DFT results

When a neutral carbon-site vacancy (site 1 of 3) in GeSi₃C₃Sn in No. 156 (32-atom host supercell) is calculated with PBEsol, the DOS within ~0.4 eV of E_F is 0.127 states/eV per atom.

When an oxygen-for-nitrogen substitution in HfZrCN in No. 160 (dopant: O, 25%) is calculated with LDA, the DOS within ~0.4 eV of E_F is 0.253 states/eV per atom.

We ran optB88-vdW on TaPtSe4 in P-3m1 and found that its DOS within ~0.4 eV of E_F is 0.336 states/eV per atom.

We ran PBE on FeCoNi in No. 107 and found that its DOS within ~0.4 eV of E_F is 1.041 states/eV per atom, its spin polarization around the Fermi energy is -58.95 % and its max. atomic spin moment m_s is 2.613 μ_B.

When a silicon-for-cobalt substitution in copper cobalt sulfide in No. 227 (dopant: Si, 25%) is calculated with LAK, the DOS within ~0.4 eV of E_F is 0.380 states/eV per atom.

We ran PBEsol on a fluorine-for-boron substitution in Ti₂ReB₂ in No. 127 (dopant: F, 25%) and found that its DOS within ~0.4 eV of E_F is 0.308 states/eV per atom.

When a neutral niobium-site vacancy in niobium disulfide in No. 194 (24-atom host supercell) is calculated with PBE+D3(BJ), the DOS within ~0.4 eV of E_F is 0.615 states/eV per atom.

We ran r2SCAN+D3(BJ) on a neutral sodium-on-bismuth antisite defect in CuAu-type NaBi (32-atom host supercell) and found that its DOS within ~0.4 eV of E_F is 0.342 states/eV per atom.

When Ti₂CGe MAX phase is calculated with r2SCAN, the DOS within ~0.4 eV of E_F is 0.397 states/eV per atom.

When a neutral silicon-site vacancy in PbGeCSi in No. 160 (28-atom host supercell) is calculated with LDA, the DOS within ~0.4 eV of E_F is 0.297 states/eV per atom.

We ran TPSS on ordered YTe₀.₅Se₀.₅ in No. 166 and found that its DOS within ~0.4 eV of E_F is 0.422 states/eV per atom.

We ran PBEsol on a free-standing 2D crystal of SnGeTeSe₃ and found that its DOS within ~0.4 eV of E_F is 0.325 states/eV per atom and its mixing enthalpy ΔH_mix with respect to SnGeSe₄ and SnGeTe₄ in the same 2D structure is 4.590 meV atom⁻¹.

We ran PBEsol on a neutral copper-site vacancy in CoCuAl₄ in No. 123 (24-atom host supercell) and found that its DOS within ~0.4 eV of E_F is 0.459 states/eV per atom.

We ran LDA on a neutral nitrogen-site vacancy (site 1 of 2) in ditantalum nitride in No. 162 (27-atom host supercell) and found that its DOS within ~0.4 eV of E_F is 0.464 states/eV per atom.

When a zinc substitutional (site 1 of 2) in dhcp copper (dopant: Zn, 25%) is calculated with r2SCAN+D3(BJ), the DOS within ~0.4 eV of E_F is 0.262 states/eV per atom.

We ran PBEsol on Zn substituting for Co (next to 2 Co, 2 Pt and 6 Si) in Co2PtPdSi4 in Pm (1 in 8) and found that its DOS within ~0.4 eV of E_F is 0.280 states/eV per atom.

When a nickel-for-cobalt substitution in zirconium cobalt hydride in No. 63 (dopant: Ni, 25%) is calculated with LDA, the DOS within ~0.4 eV of E_F is 0.412 states/eV per atom, the spin polarization around the Fermi energy is -5.13 %, the total spin moment per cell is 1.294 μ_B and the max. atomic spin moment m_s is 0.445 μ_B.

We ran r2SCAN on a boron-for-carbon substitution (site 3 of 4) in Zr₂Ta₅C₇ in No. 12 (1 in every 21 substituted) and found that its DOS within ~0.4 eV of E_F is 0.270 states/eV per atom.

We ran PBE+D3(BJ) on Al₃Sn in No. 139 and found that its DOS within ~0.4 eV of E_F is 0.473 states/eV per atom.

We ran LDA on a platinum-for-nickel substitution (14-fold site) in Mg₃Ni₂₀B₆ in No. 225 (1 in every 20 substituted) (remark: doubtful) and found that its DOS within ~0.4 eV of E_F is 0.711 states/eV per atom.

We ran PBEsol on a neutral Si vacancy (site 2 of 7) in W3MoGeSi7 in Pm (24-atom cell) and found that its DOS within ~0.4 eV of E_F is 0.370 states/eV per atom.

When SrPd2Ge2 in I4/mmm is calculated with PBEsol, the DOS within ~0.4 eV of E_F is 0.545 states/eV per atom.

When a germanium-for-silicon substitution (next to 2 Hf, 3 Mo, 6 Si and 1 Ti) in HfTiMo₂Si₄ in No. 25 (dopant: Ge, 25%) is calculated with TPSS, the DOS within ~0.4 eV of E_F is 0.563 states/eV per atom.

We ran WC on a fluorine-for-oxygen substitution (6-fold site) in Sr₂HfRuO₆ in No. 87 (dopant: F, 16.7%) (remark: doubtful) and found that its DOS within ~0.4 eV of E_F is 0.289 states/eV per atom and its spin polarization around the Fermi energy is -63.62 %.

We ran PBE on an aluminum-for-zinc substitution in L12 NbZn₃ in No. 221 (1 in every 24 substituted) and found that its DOS within ~0.4 eV of E_F is 0.326 states/eV per atom.

When a neutral S-on-Te antisite in Hf2SSe2Te in P3m1 (24-atom cell) is calculated with PBE+D3(BJ), the DOS within ~0.4 eV of E_F is 0.394 states/eV per atom.

When YB4 in P4/mbm is calculated with r2SCAN, the DOS within ~0.4 eV of E_F is 0.101 states/eV per atom.

When NbSi₃C₄ in No. 156 is calculated with PBEsol, the DOS within ~0.4 eV of E_F is 0.251 states/eV per atom.

We ran PBEsol on PtInGa in No. 216 and found that its DOS within ~0.4 eV of E_F is 0.434 states/eV per atom.

We ran r2SCAN on Ta3CN2 in Amm2 and found that its DOS within ~0.4 eV of E_F is 0.213 states/eV per atom.

We ran PBEsol on a mercury-for-silicon substitution in Heusler Co₂MnSi (1 in every 8 substituted) and found that its DOS within ~0.4 eV of E_F is 0.423 states/eV per atom, its total spin moment per cell is 38 μ_B and its max. atomic spin moment m_s is 2.879 μ_B.

We ran PBE on InBSbAs in No. 156 and found that its DOS within ~0.4 eV of E_F is 0.092 states/eV per atom.